rev-vdW-DF2 predicts that splitting off of C from adsorbed CCN, leaving adsorbed CN, on Si-terminated tetragonal WSi2(112) has a breaking C–C bond length in the transition state of 2.08 angstrom, a magnitude of the imaginary frequency at the transition state in the rigid-slab approximation of 283 1/cm, a net Bader charge of the adsorbate at the transition state of -2.61 e and a ΔZPE‡ (forward) of -0.06 eV.

rev-vdW-DF2 predicts that the reaction CH3C* → CH3* + C* on Ni-terminated δ-Ni2Si(100) (axes b < a < c) has a breaking C–C bond length in the transition state of 2.21 angstrom, a magnitude of the imaginary frequency at the transition state in the rigid-slab approximation of 230 1/cm, a net Bader charge of the adsorbate at the transition state of -1.01 e and a ΔZPE‡ (forward) of -0.06 eV.

rev-vdW-DF2 gives the reaction CH3CH* → CH3* + CH* on Si-terminated Mo3Si(110) a breaking C–C bond length in the transition state of 2.10 angstrom, a magnitude of the imaginary frequency at the transition state in the rigid-slab approximation of 449 1/cm, a net Bader charge of the adsorbate at the transition state of -1.20 e and a ΔZPE‡ (forward) of -0.09 eV.

rev-vdW-DF2 predicts that the splitting of C2H5* into CH3* and CH2* on the NiSi2(111) surface with silicon as the outermost layer has a breaking C–C bond length in the transition state of 2.15 angstrom, a magnitude of the imaginary frequency at the transition state in the rigid-slab approximation of 499 1/cm, a net Bader charge of the adsorbate at the transition state of -0.76 e and a ΔZPE‡ (forward) of -0.12 eV.

rev-vdW-DF2 gives the elementary step CCCHCO* + * → CHCO* + C2* on Mo(110) a breaking C–C bond length in the transition state of 1.82 angstrom, a magnitude of the imaginary frequency at the transition state in the rigid-slab approximation of 312 1/cm, a net Bader charge of the adsorbate at the transition state of -2.44 e and a ΔZPE‡ (forward) of -0.07 eV.

rev-vdW-DF2 predicts that the elementary step CH3N(C)CH2CO* + * → CH3N(C)CH2* + CO* on Ni(111) has a breaking C–C bond length in the transition state of 2.28 angstrom, a magnitude of the imaginary frequency at the transition state in the rigid-slab approximation of 373 1/cm, a net Bader charge of the adsorbate at the transition state of -0.38 e and a ΔZPE‡ (forward) of -0.06 eV.

rev-vdW-DF2 gives the reaction CCHCHCC(C)O* → CCHCHC* + CCO* on Ir(111) a breaking C–C bond length in the transition state of 1.98 angstrom, a magnitude of the imaginary frequency at the transition state in the rigid-slab approximation of 480 1/cm, a net Bader charge of the adsorbate at the transition state of -1.00 e and a ΔZPE‡ (forward) of -0.08 eV.

rev-vdW-DF2 predicts that the reaction chain-C6* → CCCC* + C2* on Co/Si-terminated CoSi(100) (chain-C6: a chain of bare carbon atoms) (remark: the barrier may be far too high, as the path may not begin at the reactant's lowest pose) has a breaking C–C bond length in the transition state of 2.08 angstrom, a magnitude of the imaginary frequency at the transition state in the rigid-slab approximation of 430 1/cm, a net Bader charge of the adsorbate at the transition state of -3.42 e and a ΔZPE‡ (forward) of -0.07 eV.

rev-vdW-DF2 predicts that ring-opening reaction of cyclo[C(C)CCCCHCH]* to adsorbed CC(C)CHCHCC over Ru(10-15) has a breaking C–C bond length in the transition state of 1.97 angstrom, a magnitude of the imaginary frequency at the transition state in the rigid-slab approximation of 206 1/cm, a net Bader charge of the adsorbate at the transition state of -1.52 e and a ΔZPE‡ (forward) of -0.07 eV.

rev-vdW-DF2 predicts that the splitting of surface-bound CCCC into 2 surface-bound C2 fragments on silicon-terminated CoSi2(111) (remark: the surface itself rearranges) has a breaking C–C bond length in the transition state of 2.16 angstrom, a magnitude of the imaginary frequency at the transition state in the rigid-slab approximation of 319 1/cm, a net Bader charge of the adsorbate at the transition state of -3.71 e and a ΔZPE‡ (forward) of -0.07 eV.

rev-vdW-DF2 gives C2H2 dissociation (C2H2* → 2 CH*) on the Si termination of IrSi(011) (b < a < c setting) (remark: a much lower path may exist) a breaking C–C bond length in the transition state of 1.89 angstrom, a magnitude of the imaginary frequency at the transition state in the rigid-slab approximation of 461 1/cm, a net Bader charge of the adsorbate at the transition state of -1.67 e and a ΔZPE‡ (forward) of -0.09 eV.

rev-vdW-DF2 gives the surface reaction cyclo[CCHCHCHCH]* → CHCHCHCCH* over the Hf/N-terminated (100) plane of HfN a breaking C–C bond length in the transition state of 2.31 angstrom, a magnitude of the imaginary frequency at the transition state in the rigid-slab approximation of 225 1/cm, a net Bader charge of the adsorbate at the transition state of -1.78 e and a ΔZPE‡ (forward) of -0.14 eV.

rev-vdW-DF2 gives CCHCHC* decomposition to CHCHC* and C* over Si/Ti-terminated TiSi2(131) (C54 phase, a < b < c) (remark: the saddle has no imaginary mode on a rigid slab; the barrier may be too low, as DFT didn't follow the whole path) a breaking C–C bond length in the transition state of 2.43 angstrom, a net Bader charge of the adsorbate at the transition state of -4.17 e and a ΔZPE‡ (forward) of -0.08 eV.

rev-vdW-DF2 predicts that the elementary step CHCCCHCHC* + * → CCHCHC* + CHC* on Rh(211) has a breaking C–C bond length in the transition state of 1.89 angstrom, a magnitude of the imaginary frequency at the transition state in the rigid-slab approximation of 208 1/cm, a net Bader charge of the adsorbate at the transition state of -0.97 e and a ΔZPE‡ (forward) of -0.08 eV.

rev-vdW-DF2 gives the reaction acac* → CH3C(CH)O* + CH3CO* on Al/Co-terminated CoAl(110) (acac: acetylacetonate) a breaking C–C bond length in the transition state of 1.85 angstrom, a magnitude of the imaginary frequency at the transition state in the rigid-slab approximation of 298 1/cm, a net Bader charge of the adsorbate at the transition state of -1.81 e and a ΔZPE‡ (forward) of -0.06 eV.

rev-vdW-DF2 gives the reaction chain-C6* → CCCCC* + C* on Ru/Si-terminated CsCl-type RuSi(110) (chain-C6: a chain of bare carbon atoms) (remark: the surface itself rearranges; a much lower path may exist) a breaking C–C bond length in the transition state of 2.16 angstrom, a magnitude of the imaginary frequency at the transition state in the rigid-slab approximation of 280 1/cm, a net Bader charge of the adsorbate at the transition state of -2.95 e and a ΔZPE‡ (forward) of -0.06 eV.

rev-vdW-DF2 predicts that the splitting of CH3CH* into CH3* and CH* on the NbSi2(10-12) surface with silicon as the outermost layer has a breaking C–C bond length in the transition state of 2.10 angstrom, a magnitude of the imaginary frequency at the transition state in the rigid-slab approximation of 521 1/cm, a net Bader charge of the adsorbate at the transition state of -1.38 e and a ΔZPE‡ (forward) of -0.09 eV.

rev-vdW-DF2 gives decomposition of adsorbed CCCC to adsorbed CCC and adsorbed atomic carbon on Al-terminated RuAl(100) a breaking C–C bond length in the transition state of 2.48 angstrom, a magnitude of the imaginary frequency at the transition state in the rigid-slab approximation of 27 1/cm, a net Bader charge of the adsorbate at the transition state of -4.25 e and a ΔZPE‡ (forward) of -0.04 eV.

rev-vdW-DF2 gives CCC* dissociation into C2* and C* on the Al/Sc-terminated Al3Sc(111) surface a breaking C–C bond length in the transition state of 1.82 angstrom, a magnitude of the imaginary frequency at the transition state in the rigid-slab approximation of 285 1/cm and a ΔZPE‡ (forward) of -0.07 eV.

rev-vdW-DF2 predicts that the reaction CH2C(C)CH2* → CH2CC* + CH2* on Al-terminated Al3Ta(110) has a breaking C–C bond length in the transition state of 2.12 angstrom, a magnitude of the imaginary frequency at the transition state in the rigid-slab approximation of 402 1/cm, a net Bader charge of the adsorbate at the transition state of -3.51 e and a ΔZPE‡ (forward) of -0.11 eV.

rev-vdW-DF2 gives the surface reaction cyclo[CCHCHCHCHCH]* → CHCHCHCHCCH* over the N/Ti-terminated (100) plane of TiN a breaking C–C bond length in the transition state of 2.27 angstrom, a magnitude of the imaginary frequency at the transition state in the rigid-slab approximation of 343 1/cm, a net Bader charge of the adsorbate at the transition state of -1.21 e and a ΔZPE‡ (forward) of -0.21 eV.

rev-vdW-DF2 gives the reaction CH3C* → CH3* + C* on Si-terminated TaSi2(10-12) (remark: the surface itself rearranges) a breaking C–C bond length in the transition state of 2.08 angstrom, a magnitude of the imaginary frequency at the transition state in the rigid-slab approximation of 490 1/cm, a net Bader charge of the adsorbate at the transition state of -1.63 e and a ΔZPE‡ (forward) of -0.11 eV.

rev-vdW-DF2 gives the elementary step CCCHCH(O)O* + * → CHCC* + HCOO* on W(110) a breaking C–C bond length in the transition state of 2.25 angstrom, a magnitude of the imaginary frequency at the transition state in the rigid-slab approximation of 427 1/cm, a net Bader charge of the adsorbate at the transition state of -2.39 e and a ΔZPE‡ (forward) of -0.09 eV.

rev-vdW-DF2 gives the surface reaction C2H6* → 2 CH3* over the Si-terminated (112) plane of tetragonal MoSi2 a breaking C–C bond length in the transition state of 2.22 angstrom, a magnitude of the imaginary frequency at the transition state in the rigid-slab approximation of 746 1/cm, a net Bader charge of the adsorbate at the transition state of -0.22 e and a ΔZPE‡ (forward) of -0.13 eV.

rev-vdW-DF2 gives the elementary step CCHCHCCHC* + * → CCHCHC* + CHC* on Co(0001) (remark: the saddle has no imaginary mode on a rigid slab; the barrier may be too low, as DFT didn't follow the whole path) a breaking C–C bond length in the transition state of 2.04 angstrom, a net Bader charge of the adsorbate at the transition state of -1.66 e and a ΔZPE‡ (forward) of -0.08 eV.

rev-vdW-DF2 gives the reaction CHCHCHCC* → CHCHCH* + C2* on Si-terminated PtSi(011) (axes b < a < c) a breaking C–C bond length in the transition state of 2.29 angstrom, a magnitude of the imaginary frequency at the transition state in the rigid-slab approximation of 330 1/cm, a net Bader charge of the adsorbate at the transition state of -2.33 e and a ΔZPE‡ (forward) of -0.12 eV.

rev-vdW-DF2 predicts that CH3C* dissociation into CH3* and C* on the Al/Ni-terminated NiAl(110) surface has a breaking C–C bond length in the transition state of 2.15 angstrom, a magnitude of the imaginary frequency at the transition state in the rigid-slab approximation of 377 1/cm, a net Bader charge of the adsorbate at the transition state of -1.67 e and a ΔZPE‡ (forward) of -0.07 eV.

rev-vdW-DF2 gives the elementary step CHCHCHCCO* + * → CHCHCH* + CCO* on Cu(111) a breaking C–C bond length in the transition state of 2.15 angstrom, a magnitude of the imaginary frequency at the transition state in the rigid-slab approximation of 239 1/cm, a net Bader charge of the adsorbate at the transition state of -1.10 e and a ΔZPE‡ (forward) of -0.04 eV.